Simulation summary

DFT-r2SCAN gives Ba5Al5P (space group P-6m2) a CIE L* of 75, a CIE 1976 a* coordinate of 2, a CIELAB b* of 1 and a chroma C* of 2.
DFT-r2SCAN predicts that Ca2 Pd15 Sr2 (space group R-3m, rhombohedral) has a CIE L* of 80, a CIE 1976 a* coordinate of 0.00, a CIELAB b* of 4 and a chroma C* of 4.
DFT-r2SCAN predicts that Ir3 Ni1 P4 Y2 (space group P-4m2, tetragonal) has a CIE L* of 69, a CIE 1976 a* coordinate of 5, a CIELAB b* of -1 and a chroma C* of 5.
DFT-r2SCAN predicts that Ba2 Ga2 Ge2 P1 (space group C2/m, monoclinic) has a CIE L* of 75, a CIE 1976 a* coordinate of 1, a CIELAB b* of 2 and a chroma C* of 2.
DFT-r2SCAN predicts that Mg1 Pt2 V1 (space group P4/mmm, tetragonal) has a CIE L* of 82, a CIE 1976 a* coordinate of -2, a CIELAB b* of 2 and a chroma C* of 3.
DFT-r2SCAN predicts that Cu4 Mg5 (space group C2/m, monoclinic) has a CIE L* of 88, a CIE 1976 a* coordinate of -2, a CIELAB b* of -3 and a chroma C* of 4.
DFT-r2SCAN gives Ni2In-type MnFeGe (space group P6_3/mmc, hexagonal) a CIE L* of 77, a CIE 1976 a* coordinate of 0.00, a CIELAB b* of 4 and a chroma C* of 4.
DFT-r2SCAN gives Cu4 Y5 Zn1 (space group P4/mmm, tetragonal) a CIE L* of 70, a CIE 1976 a* coordinate of 0.00, a CIELAB b* of 5 and a chroma C* of 5.
DFT-r2SCAN gives Au4 Ca1 Ge1 (space group Pmma, orthorhombic) a CIE L* of 80, a CIE 1976 a* coordinate of -2, a CIELAB b* of 2 and a chroma C* of 2.
DFT-r2SCAN predicts that Ca2IrGa3 (space group P63/mmc) has a CIE L* of 77, a CIE 1976 a* coordinate of 1, a CIELAB b* of -1 and a chroma C* of 2.
DFT-r2SCAN predicts that Ag1 Au4 Ca2 Sn3 (space group P-4m2, tetragonal) has a CIE L* of 82, a CIE 1976 a* coordinate of -6, a CIELAB b* of 8 and a chroma C* of 10.
DFT-r2SCAN predicts that Ca3Rh2As3 (space group Cmcm) has a CIE L* of 71, a CIE 1976 a* coordinate of 0.00, a CIELAB b* of 13 and a chroma C* of 13.
DFT-r2SCAN predicts that AlB2-type MnB2 has a CIE L* of 74, a CIE 1976 a* coordinate of 3, a CIELAB b* of 2 and a chroma C* of 4.
DFT-r2SCAN gives Ge2 Rh3 (space group Cmcm, orthorhombic) a CIE L* of 77, a CIE 1976 a* coordinate of -1, a CIELAB b* of 3 and a chroma C* of 3.
DFT-r2SCAN gives Sc1 Se3 Zr1 (space group C2/m, monoclinic) a CIE L* of 60, a CIE 1976 a* coordinate of -4, a CIELAB b* of -8 and a chroma C* of 9.
DFT-r2SCAN gives Au8 Sn1 Zn2 (space group C2/m, monoclinic) a CIE L* of 87, a CIE 1976 a* coordinate of 0.00, a CIELAB b* of 10 and a chroma C* of 10.